DFT results

## CN/Mo(321) adsorption system
optB88-vdW//rev-vdW-DF2 results
remark: the same calculation in rev-vdW-DF2 missed its lab check
E_form (ref. CH4(g), NH3(g), H2(g)): 0.37 eV

## Co(CH3C(O)CHC(CH2)O) adsorbed on Si-terminated CoSi2(111)
r2SCAN+rVV10//rev-vdW-DF2 results
remark: the same calculation in rev-vdW-DF2 missed its lab check
ΔEf [Co(s), CH4(g), H2O(g), H2(g) reference]: 4.80 eV

## CCHCHCCCH2CC/Ir(211) adsorption system
r2SCAN+rVV10//rev-vdW-DF2 results
remark: the same calculation in rev-vdW-DF2 missed its lab check
ΔE_form (ref. CH4(g) and H2(g)): 8.88 eV

## V_O near the HfO2/Si(001) interface, 2.6 Å into the amorphous HfO2 from interface 2, the lower (001) face of Si against HfO2, at a site bonded to 3 Hf, Fermi level at the VBM of Si, against O2 molecules
HISS results
remark: one site in one model; not checked against measurements
formation energy, charge state +1: 4.70 eV
formation energy, charge state 0: 6.56 eV

## vacancy on the hcp Ru(10-12) surface, bulk-truncated surface, most stable termination
RPBE results
remark: not checked against measurements
formation energy with respect to the bulk: 0.77 eV

## Si vacancy close to the interface of a Si0.5Ge0.5 epilayer pseudomorphically strained to Si(001), 3.5 Å into the Si0.5Ge0.5 from interface 1, at a site bonded to 2 Ge + 2 Si, Fermi level at the VBM of Si0.5Ge0.5, against Si
HISS results
remark: one site in one model; not checked against measurements
formation energy, charge state 0: 3.86 eV
formation energy, charge state -1: 4.37 eV
formation energy, charge state -2: 5.16 eV

## F_i defect in amorphous In-Ga-Zn oxide, cation ratio In:Ga:Zn = 3:2:1, site occupied as fluoride at defect charge -1, F sitting 2.00 and 2.40 Å from two Zn cations and 2.26 Å from one In, electron chemical potential at the CBM, ½F2 reference state
HISS results
remark: a learned potential made the glass; not checked against measurements; one site in one model
formation energy of the defect in the -1 charge state: -4.07 eV

## star-C4 adsorbed on Al/Ni-terminated NiAl(110), star-C4: three bare carbon atoms around a fourth
RPBE//rev-vdW-DF2 results
remark: the same calculation in rev-vdW-DF2 missed its lab check
ΔE_form (ref. CH4(g) and H2(g)): 10.65 eV

## cyclo[CH(SiCl)CHCHCHCH] adsorbed on Si-terminated TiSi(210) (axes b < c < a)
r2SCAN+rVV10//rev-vdW-DF2 results
remark: the same calculation in rev-vdW-DF2 missed its lab check
ΔEf [HCl(g)/SiH4(g)/CH4(g)/H2(g) reference]: 4.43 eV

## cyclo[CCCHCHCH] adsorbed on Co/Si-terminated CoSi(100) precovered with 16.2 Si per nm², 1.17 nm² surface supercell
rev-vdW-DF2 results
remark: this method missed its lab check on clean surfaces; the surface itself rearranges; the layer rearranges into a lower form than its reference; the layer is metastable
ΔE_form (ref. CH4(g) and H2(g)): 4.96 eV
coverage-induced change in adsorption energy from the clean surface (positive if weaker): -1.17 eV

## fluorine interstitial defect in a-In-Zn-O, In/Zn = 1/2, fluoride site at q = -1, F–In bond lengths 2.16 and 2.23 Å, Fermi level at the CBM, referenced to ½F2
DD-PBE0 results
remark: a learned potential made the glass; not checked against measurements; one site in one model
formation energy of the defect in the -1 charge state: -3.36 eV

## one added water molecule (whole or as two hydroxyls) in amorphous In-Zn oxide (In:Zn = 2:1), at a site beside a void where it rests at charge 0 as two hydroxyls, with O bonded to Zn at 1.94 Å, In at 2.24 Å, and O bonded to Zn at 2.10 Å, In at 2.21 Å, In at 2.25 Å, Fermi level at the conduction band minimum, against water vapour
DD-PBE0 results
remark: a learned potential made the glass; not checked against measurements, and a related check on crystals missed; without dispersion; one site in one model
formation energy of the defect in the 0 charge state: -2.13 eV